Task: estimate the HSE06 ΔSCF on r2SCAN geometries result for an O atom (neighbours In at 2.07 Å (which has 5 O), In at 2.08 Å (6 O), In at 2.14 Å (6 O), Zn at 2.20 Å (5 O)) in non-crystalline In-Zn oxide of metal composition In:Zn = 2:1 (pristine structure from quench run 8) (remark: not checked against measurements; a learned potential made the glass).
Answer: oxygen 1s core-level binding energy minus its mean value in the film without defects -0.56 eV

Task: estimate the r2SCAN result for the Mo-O pair (Mo on Ru's site and interstitial O) in ruthenium metal (Ru) [P6$_{3}$/mmc, No. 194] (supercell of 96 sites, d$_{pair}$ = 1.92 Å, no host neighbors in common, CN(O–Ru) = 3).
Answer: change in relaxation volume upon pair formation -0.2 Å^3, greatest distance moved by a host atom 0.38 Å, net Bader charge of molybdenum 1.03 e, closest Mo-Ru contact 2.53 Å, Mo off-site displacement 0.23 Å and net Bader charge of oxygen -1.02 e

Task: estimate the ωB97X-D3(BJ) result for the gas-phase protolysis Rh(C2H4)2(acac) + HI → Rh(C2H4)2I + Hacac (Hacac: acetylacetone (enol), acac: acetylacetonate).
Answer: reaction entropy change ΔS at 298 K and a pressure of 1 bar 55.4 J/(mol K) and ΔZPVE from reactants to products 11.1 kJ mol⁻¹

Q: What does HISS give for Ga on Si's site next to vanadium (V, which isn't a vacancy) on Si's site in 4H-SiC [P63mc] (on the hexagonal site of Si and the quasi-cubic site of Si, net spin 1 μB at charge -1 and 2 μB at charge -2) (remark: the pair isn't bound at some charges; such barriers missed their lab check, and real ones can be far lower)?
A: The classical barrier for electron capture at charge state -1 (configuration-coordinate diagram) is 0.23 eV and the non-radiative electron-capture barrier by Marcus theory, starting from charge state -1 is 0.22 eV.

Task: estimate the r2SCAN+rVV10 result for the reaction N-H* + Ti(OiPr)4 → N-Ti(OiPr)3* + iPrOH (first ligand exchange) on AlN(10-10), with one NH2 on each top Al and one H on each top N (0.93 nm² cell).
Answer: highest occupied level of the slab relative to the vacuum level before the reaction -5.28 eV, lowest unoccupied eigenvalue of the slab prior to the step (E$_{vac}$ = 0) -1.14 eV, E$_{HOMO}$ − E$_{vac}$ of the slab after the reaction step with any gaseous product removed -5.56 eV and slab LUMO energy relative to vacuum after the reaction step (any gaseous product removed) -1.59 eV

Task: estimate the ωB97M-V//ωB97X-D3(BJ) result for gaseous Mn(NH2)(CO)3 (name: amidotricarbonylmanganese).
Answer: electronic energy of the triplet state with respect to the singlet state 0.39 eV

Task: estimate the rev-vdW-DF2 result for dissociation of adsorbed C$_{2}$H$_{2}$ into 2 adsorbed CH on the Al-terminated Ni$_{2}$Al$_{3}$(10-11) surface.
Answer: stretched C–C distance of the dissociating bond in the transition state 2.14 Å, ν$_{imag}$ of the transition state (magnitude, slab frozen) 372 cm-1, net charge on the adsorbate at the saddle point (Bader partitioning) -3.12 e and ΔZPE‡ (forward) -0.08 eV

Q: What does r2SCAN give for interstitial S in TiSi2 [Cmcm] (most stable site, S next to 3 Si and 2 Ti)?
A: The closest S-Si contact is 2.02 Å, the closest S-Ti contact is 2.20 Å and the separation of the sulfur atom from the closest ideal S-neighboring silicon lattice site is 1.37 Å.